Computed values

| compound | symmetry | system | functional | remark | result | measured |
|---|---|---|---|---|---|---|
| zinc-blende BeS | - | (110) surface plane, 10.3 Å thick film | DFT-r2SCAN | - | computed band gap 3.44 eV | bulk BeS (F-43m): band gap 5.5 eV |
| YScPb | I4/mmm | - | DFT-PBE | - | lattice constant a 4.494 Å; lattice constant c 16.35 Å; density 6.860 g/cm³; mean distance to the nearest neighbour 3.145 Å; shortest distance between two atoms 3.120 Å | - |
| YNbSi4 | Amm2 | neutral Y vacancy, 30-atom cell, from the pure elements | DFT-PBE | - | formation energy 3.77 eV | - |
| orthorhombic W2CoNi | Pmmm, no. 47 | - | DFT-PBE | - | density of states within about 0.2 eV of the Fermi level 0.682 states/eV per atom; mean Fermi velocity 3.883 10⁵ m/s | - |
| monoclinic RuNiGeSi | P21, no. 4 | (001) surface plane, 4.6 Å thick film | PET-OMat-S (machine-learned potential) | - | surface energy 1.76 J/m² | - |
| monoclinic Sc10InGaN12 | C2/m, no. 12 | - | PET-OMAD-S (machine-learned potential) | - | volume 11.1 Å³ per atom | - |
| AlN | Cmc21 | under +3% of biaxial strain in the (10-10) plane | DFT-PBEsol | - | lattice constant a 3.207 Å; lattice constant b 5.295 Å; lattice constant c 5.133 Å | - |
| trigonal Ru2RhAl3 | P-3m1, no. 164 | - | SCAN | doubtful: it includes the strain energy of another functional's geometry | energy of mixing from RuAl and RhAl in the Pm-3m structure -40.71 meV/atom | - |
| trigonal MgCd2ZnO4 | P3m1, no. 156 | lithium incorporated on the magnesium sublattice (LiMg), site fraction 1/4 | DFT-PBEsol | - | lattice constant a 3.381 Å; lattice constant c 11.23 Å; mean distance from the doped site to its 4 nearest neighbours 2.053 Å; change in volume per atom -0.585 % | - |
| tetragonal W3Mo2 | I4/mmm, no. 139 | neutral vacant tungsten site (VW) (next to 4 Mo and 4 W), 25 atoms/cell | DFT-PBEsol | doubtful | density of states within about 0.4 eV of the Fermi level 0.549 states/eV per atom | - |
| tetragonal SnSiGe2 | P-4m2, no. 115 | phosphorus incorporated on the germanium sublattice (PGe), site fraction 1/16 | AM05 | doubtful: it includes the strain energy of another functional's geometry | substitution energy 0.30 eV | - |
| trigonal Ga5AlP6 | P3m1, no. 156 | neutral vacant gallium site (VGa) (site 4 of 5), 36 atoms/cell | DFT-PBEsol | - | mean outward shift of the defect site's first shell of neighbours -0.230 Å; largest shift of a host atom 0.271 Å | - |
| trigonal Mg2CdPAs | P3m1, no. 156 | indium incorporated on the cadmium sublattice (InCd), site fraction 1/6 | DFT-PBE | - | substitution energy 0.55 eV | - |
| W3Ge2Si4 | - | (100) film, about 12 Å thick ({112} on the underlying tetragonal axes), with Ta for the outermost Si | revPBE | - | density of states within about 0.2 eV of the Fermi level 0.384 states/eV per atom | - |
| orthorhombic TiNbB2 | Amm2, no. 38 | (010) surface plane, 4.9 Å thick film | DFT-r2SCAN | - | mean distance to the nearest neighbour 2.036 Å; distance between the film's outermost nuclei 3.152 Å; shortest distance between two atoms 1.743 Å | - |
| monoclinic As4P3I3 | Cm, no. 8 | 2D form, 2 ML | DFT (LDA) | - | density of states within about 0.2 eV of the Fermi level 0.350 states/eV per atom | - |